First-principles data

Ag3Al5 (Cm), +1% biaxial strain in the (001) plane by DFT (r2SCAN) -> density of states within about 0.2 eV of the Fermi energy 0.253 states/eV per atom, energy relative to the unstrained structure 1.647 meV per atom, average in-plane normal stress (+ tensile, − compressive) 1.631 GPa
rhombohedral Pb4N2HCl (R-3m) by MGGAC -> density of states within about 0.2 eV of the Fermi energy 0.147 states/eV per atom
tetragonal calcium iron cobalt carbide CaFeCoC2 (I-4m2) by MS-PBEl -> density of states within about 0.2 eV of the Fermi energy 0.409 states/eV per atom
monoclinic Cr3W2 intermetallic (C2/m) by DFT-PBEsol -> density of states within about 0.2 eV of the Fermi energy 0.662 states/eV per atom, shear modulus (VRH average) 132.5 GPa, VRH-averaged elastic modulus E 345.2 GPa, polycrystalline Poisson's ratio ν (Hill average) 0.302, v_L (polycrystal) 5.940 km s⁻¹, polycrystalline transverse sound velocity 3.161 km s⁻¹
orthorhombic Sr3Zn2Sn2 intermetallic (Immm), -1.5% (001) biaxial strain by DFT (r2SCAN) -> density of states within about 0.2 eV of the Fermi energy 0.454 states/eV per atom, energy relative to the unstrained structure 4.085 meV per atom, average in-plane normal stress (+ tensile, − compressive) -1.257 GPa
monoclinic TaW5 intermetallic (C2/m) by DFT (r2SCAN) -> density of states within about 0.2 eV of the Fermi energy 0.346 states/eV per atom, shear modulus (VRH average) 143.6 GPa, VRH-averaged elastic modulus E 371.6 GPa, polycrystalline Poisson's ratio ν (Hill average) 0.294, v_L (polycrystal) 5.114 km s⁻¹, polycrystalline transverse sound velocity 2.763 km s⁻¹
orthorhombic ScZr2Au3Al3 intermetallic (Amm2), +2% (001) biaxial strain by r2SCAN-L -> density of states within about 0.2 eV of the Fermi energy 0.442 states/eV per atom, energy relative to the unstrained structure 8.128 meV per atom, average in-plane normal stress (+ tensile, − compressive) 3.521 GPa
CuAu-type IrNb, under uniaxial strain of -1% in the [001] direction by DFT (r2SCAN) -> density of states within about 0.2 eV of the Fermi energy 0.768 states/eV per atom, avg. Fermi velocity v_F 6.401 10⁵ m/s, uniaxial stress σ (positive in tension) -3.611 GPa
cubic strontium scandium oxide SrScO3 (Pm-3m) by BEEF-vdW -> density of states within about 0.2 eV of the Fermi energy 1.008 states/eV per atom
Ti3Ir (Immm) by hybrid DFT (HSE06) -> density of states within about 0.2 eV of the Fermi energy 0.752 states/eV per atom, avg. Fermi velocity v_F 3.517 10⁵ m/s, shear modulus (VRH average) 92.90 GPa, VRH-averaged elastic modulus E 237.5 GPa, E − E(Pm-3n) -27.40 meV per atom, polycrystalline Poisson's ratio ν (Hill average) 0.278
TiNi4Al5 (P4/mmm), -2% biaxial strain in the (001) plane by TM -> density of states within about 0.2 eV of the Fermi energy 0.513 states/eV per atom
cubic ZrPt7 intermetallic (Fm-3m), under uniaxial strain of -1.5% in the [111] direction by DFT (r2SCAN) -> density of states within about 0.2 eV of the Fermi energy 0.949 states/eV per atom, energy relative to the unstrained structure 2.750 meV per atom, uniaxial stress σ (positive in tension) -3.844 GPa
rhombohedral sodium uranium oxide NaUO4 (R-3m), +1.2% (0001) biaxial strain by r2SCAN+SOC -> density of states within about 0.2 eV of the Fermi energy 0.252 states/eV per atom, energy relative to the unstrained structure 3.690 meV per atom, average in-plane normal stress (+ tensile, − compressive) 3.591 GPa
monoclinic WAg2Ni2 intermetallic (C2/m) by DFT-PBEsol -> density of states within about 0.2 eV of the Fermi energy 0.357 states/eV per atom
orthorhombic Ru3Co intermetallic (Imm2) by r2SCAN+rVV10 -> density of states within about 0.2 eV of the Fermi energy 0.928 states/eV per atom, avg. Fermi velocity v_F 4.275 10⁵ m/s, spin polarization around the Fermi energy -1.64 %, largest single-site spin moment (m_max) 1.428 Bohr magnetons
tetragonal FeIr2Rh intermetallic (I-4m2) by DFT (LDA) -> density of states within about 0.2 eV of the Fermi energy 1.147 states/eV per atom, avg. Fermi velocity v_F 3.883 10⁵ m/s, spin polarization around the Fermi energy -6.57 %, largest single-site spin moment (m_max) 1.962 Bohr magnetons, magnetocrystalline anisotropy K per atom (K > 0 for an easy axis) -1.517 meV per atom, K_MCA (> 0 for an easy axis) -18.86 MJ/m³
cubic RuCaSrBaO6 (F-43m) by DFT-PBEsol (remark: not the ground state) -> density of states within about 0.2 eV of the Fermi energy 0.482 states/eV per atom, spin polarization around the Fermi energy 74.20 %, largest single-site spin moment (m_max) 1.166 Bohr magnetons
β-MoB (Cmcm), +1.6% uniaxial strain along [010] by DFT (r2SCAN) (remark: doubtful: the k-mesh, or the interpolation on it, may be too coarse) -> density of states within about 0.2 eV of the Fermi energy 0.447 states/eV per atom, avg. Fermi velocity v_F 5.914 10⁵ m/s
hexagonal platinum telluride PtTe2 (P63mc) by SCAN -> density of states within about 0.2 eV of the Fermi energy 0.309 states/eV per atom
orthorhombic NbAg2 intermetallic (Immm), in the unit cell of NbPt2 by DFT (r2SCAN) -> density of states within about 0.2 eV of the Fermi energy 0.599 states/eV per atom, avg. Fermi velocity v_F 4.117 10⁵ m/s, shear modulus (VRH average) 59.16 GPa, VRH-averaged elastic modulus E 162.7 GPa, polycrystalline Poisson's ratio ν (Hill average) 0.375, v_L (polycrystal) 5.229 km s⁻¹
trigonal niobium chromium aluminum carbide NbCr3Al2C2 (P3m1), under biaxial strain of -3% in the (0001) plane, other dimensions fixed by PBEsol+SOC (remark: doubtful: the average over energy may be far from the value at the Fermi level itself, and can even change the other way) -> density of states within about 0.2 eV of the Fermi energy 0.654 states/eV per atom
orthorhombic CuAg4 intermetallic (Immm) by r2SCAN+rVV10 -> density of states within about 0.2 eV of the Fermi energy 0.242 states/eV per atom
trigonal Nb2TaCN2 (P3m1), in the unit cell of TaW2CN2 by DFT (r2SCAN) -> density of states within about 0.2 eV of the Fermi energy 0.369 states/eV per atom
trigonal Ti3SbO2 (P-3m1) by r2SCAN+rVV10 -> density of states within about 0.2 eV of the Fermi energy 0.778 states/eV per atom
Mg6SnAl (P4/mmm), +1.5% biaxial strain in the (100) plane, other dimensions held by vdW-DF2 -> density of states within about 0.2 eV of the Fermi energy 0.445 states/eV per atom, energy relative to the unstrained structure 2.537 meV per atom, average in-plane normal stress (+ tensile, − compressive) 1.185 GPa
IrSn2 (Fm-3m) by LAK -> density of states within about 0.2 eV of the Fermi energy 0.377 states/eV per atom, avg. Fermi velocity v_F 8.522 10⁵ m/s
FeZn6 (Fm-3m) by EV93 -> density of states within about 0.2 eV of the Fermi energy 0.253 states/eV per atom, spin polarization around the Fermi energy 42.01 %
tetragonal lutetium bismuth oxide Lu2BiO2 (I4/mmm), under 8 GPa pressure by DFT-PBEsol -> density of states within about 0.2 eV of the Fermi energy 0.108 states/eV per atom
cubic Nb3Au intermetallic (Pm-3n), under uniaxial strain of +0.75% in the [001] direction by DFT-PBEsol -> density of states within about 0.2 eV of the Fermi energy 1.440 states/eV per atom, energy relative to the unstrained structure 0.792 meV per atom, uniaxial stress σ (positive in tension) 2.285 GPa
tetragonal titanium oxide Ti4O5 (I4/m), -2% (100) biaxial strain by DFT (r2SCAN) -> density of states within about 0.2 eV of the Fermi energy 0.434 states/eV per atom, energy relative to the unstrained structure 2.997 meV per atom, average in-plane normal stress (+ tensile, − compressive) -4.580 GPa
monoclinic chromium rhodium telluride CrRh2Te4 (C2/m), under biaxial strain of -3% in the (100) plane, other dimensions fixed by DFT (r2SCAN) -> density of states within about 0.2 eV of the Fermi energy 0.502 states/eV per atom, spin polarization around the Fermi energy -20.98 %, largest single-site spin moment (m_max) 3.114 Bohr magnetons
Ge2SnTe4 (C2/m), -2.4% biaxial strain in the (001) plane, other dimensions held by DFT (LDA) -> density of states within about 0.2 eV of the Fermi energy 0.387 states/eV per atom